Simulation summary

alpha-Al2O3 in R-3c, C–vacancy complex (C_Al–v_O), net spin 0 μB at charge +1 and 1 μB at charge 0, in a metastable form at charge 0
functional: hybrid DFT (HSE06)
remark: one charge is never the lowest (negative U)
configuration coordinate displacement ΔQ for the +1/0 transition: 1.45 amu^½ Å
max. atomic displacement, +1/0: 0.15 angstrom

Si, In–Se complex (In_Si–Se_Si), net spin 0 μB at charge +1 and 1 μB at charge 0
functional: hybrid DFT (HSE06)
configuration coordinate displacement ΔQ for the +1/0 transition: 1.30 amu^½ Å
max. atomic displacement, +1/0: 0.09 angstrom

β-Si3N4, C–C complex (C_Si–C_Si), net spin 1 μB at charge +1 and 0 μB at charge 0, in a metastable form at charge +1
functional: DFT (r2SCAN)
remark: the pair isn't bound at some charges
configuration coordinate displacement ΔQ for the +1/0 transition: 1.09 amu^½ Å
max. atomic displacement, +1/0: 0.13 angstrom

GaN, F–H complex (F_N–H_i), net spin 0 μB at charge +3 and 1 μB at charge +2
functional: hybrid DFT (HSE06)
remark: one charge is never the lowest (negative U); the pair isn't bound at some charges
configuration coordinate displacement ΔQ for the +3/+2 transition: 3.37 amu^½ Å
max. atomic displacement, +3/+2: 0.63 angstrom

α-quartz SiO2, Al–H complex (Al_Si–H_i), net spin 1 μB at charge +1 and 0 μB at charge 0
functional: DD-r2SCAN
configuration coordinate displacement ΔQ for the +1/0 transition: 1.99 amu^½ Å
max. atomic displacement, +1/0: 0.17 angstrom

HfZrO4 in Pc, N on O's site, on the O site with 2 Hf + 2 Zr neighbours at a mean 2.19 Å, net spin 1 μB at charge +4 and 0 μB at charge +3
functional: DD-r2SCAN
remark: it has rearranged away from the named sites; one charge is never the lowest (negative U)
configuration coordinate displacement ΔQ for the +4/+3 transition: 3.10 amu^½ Å
max. atomic displacement, +4/+3: 0.17 angstrom

monoclinic HfO2 in P2_1/c, Ba–H complex (Ba_Hf–H_i), net spin 1 μB at charge 0 and 0 μB at charge -1, in a metastable form at charge -1
functional: HISS
remark: one charge is never the lowest (negative U)
configuration coordinate displacement ΔQ for the 0/-1 transition: 5.07 amu^½ Å
max. atomic displacement, 0/-1: 0.31 angstrom

an O vacancy near the interface of amorphous La2O3 on amorphous SiO2, 4.4 Å into the amorphous SiO2 from interface 1, at a site bonded to 2 Si
functional: hybrid DFT (HSE06)
remark: one site in one model; includes a wider rearrangement of the stack; not converged with the cell's size; an unsure charge correction; this method missed its lab check; includes rebonding
configuration coordinate displacement ΔQ for the +1/0 transition: 30.5 amu^½ Å

zinc-blende BAs, missing As atom (v_As), net spin 0 μB at charge +1 and 1 μB at charge 0
functional: DD-r2SCAN
remark: the same atoms are lower as another defect
configuration coordinate displacement ΔQ for the +1/0 transition: 0.78 amu^½ Å
max. atomic displacement, +1/0: 0.04 angstrom

oxygen vacancy close to the interface between amorphous SiO2 and (-201) β-Ga2O3, 3.0 Å into the amorphous SiO2 from interface 1, at a site bonded to 2 Si
functional: hybrid DFT (HSE06)
remark: one site in one model; not converged with the cell's size; this method missed its lab check; includes rebonding
configuration coordinate displacement ΔQ for the +2/0 transition: 19.4 amu^½ Å

monoclinic ZrO2 in P21/c, Sc on Zr's site, net spin 2 μB at charge +1 and 1 μB at charge 0, in a metastable form at charge 0
functional: DD-r2SCAN
remark: the same atoms are lower as another defect
configuration coordinate displacement ΔQ for the +1/0 transition: 2.75 amu^½ Å
max. atomic displacement, +1/0: 0.22 angstrom

4H-SiC in P6_3mc, Ge–Si complex (Ge_Si–Si_C), on the hexagonal site of Si and the quasi-cubic site of C, net spin 1 μB at charge +1 and 0 μB at charge 0
functional: DFT (r2SCAN)
remark: the same atoms are lower as another defect
configuration coordinate displacement ΔQ for the +1/0 transition: 0.63 amu^½ Å
max. atomic displacement, +1/0: 0.04 angstrom

MgO, Ge replacing Mg (Ge_Mg), net spin 1 μB at charge +1 and 0 μB at charge 0
functional: HISS
remark: one charge is never the lowest (negative U)
configuration coordinate displacement ΔQ for the +1/0 transition: 1.67 amu^½ Å
max. atomic displacement, +1/0: 0.19 angstrom

wurtzite AlN in P63mc, Zn on Al's site next to a vacancy of N, net spin 0 μB at charge +2 and 1 μB at charge +1
functional: DD-r2SCAN
configuration coordinate displacement ΔQ for the +2/+1 transition: 2.90 amu^½ Å
max. atomic displacement, +2/+1: 0.31 angstrom